Computed values

* Pb2SSe2Sn (space group #164), under biaxial strain of +2% in the (10-10) plane: DFT (PBEsol) (remark: without LO-TO splitting) top optical phonon 198 cm-1